Calculated properties

At the PBE level, a (112̄0) slab of platinum cobalt oxide PtCoO₂ [#166] (film thickness 4.3 Å) shows an avg. NN distance rNN of 1.888 Å, a slab thickness between the outermost nuclei of 2.823 Å and a smallest interatomic separation of 1.850 Å.

At the PBEsol level, a (001)-oriented C1 Hf3 N2 surface [#71] (film thickness 14.5 Å) shows an electronic DOS in a window of about ±0.2 eV centered on the Fermi energy of 0.335 states/eV per atom.

At the PBE level, a (010)-oriented Ge1 Ni2 Si1 surface [#11] (film thickness 6.8 Å) shows an electronic DOS in a window of about ±0.2 eV centered on the Fermi energy of 0.445 states/eV per atom.

At the PBE level, a (112̄0)-oriented Hg5 S1 Se2 Te2 surface [#160] (film thickness 4.4 Å) (remark: doubtful: it includes the strain energy of another functional's geometry) shows a specific surface energy of 0.05 J/m².